DFT results

compound	symmetry	case	functional	substitution energy E_sub [eV]
Si₃C	P-6m2, No. 187	P-for-C substitution (P_C), on 1 of 8 sublattice sites	DFT-r2SCAN	-1.84